Simulation summary

We ran HSE06 hybrid DFT on H_i near the SiO2/Si-strained Si0.75Ge0.25(110) interface (8.5 Å inside the Si0.75Ge0.25 from interface no. 2, bonded to 2 Si for the +1 charge state, to 1 Si for the -1 charge state) (remark: one site in one model; a metastable level; this method missed its lab check) and found that its vertical transition level relative to the valence band maximum of Si0.75Ge0.25, q = 0 → -1 is 0.35 eV, its relaxation energy after the vertical transition from charge 0 to -1 is 0.12 eV and its mass-weighted distortion ΔQ (0/-1) is 1.5 amu^½ Å.